Calculated properties

## otherwise H-terminated Si(110), reaction GeH4(g) → GeH3* + H* (dissociative adsorption) at two top atoms that surface each other across a trough (bare Si and bare Si), 1.25 nm² cell
r2SCAN+rVV10 results
remark: not checked against measurements
precursor-state adsorption energy before reaction (negative = bound): -0.10 eV
energy of the product relative to the separated reactants: -2.49 eV

## α-cristobalite SiO2(101) with 4.9 single silanols per nm², etch step (*NH)SiF3 + H2O(g) → *NH2 + SiF3(OH)(g) (H2O breaking the last Si-N back bond), 1.63 nm² cell
HSE06-D3(BJ)//r2SCAN+rVV10 results
remark: not checked against measurements
adsorption energy of the pre-reaction complex (negative if exothermic): -0.78 eV
ΔE_rxn with reactants and products at infinite separation: -0.06 eV
ΔE_rxn (separated reactants → separated products, best site found): -0.23 eV
energy of the adsorbed products relative to the separated reactants: -1.08 eV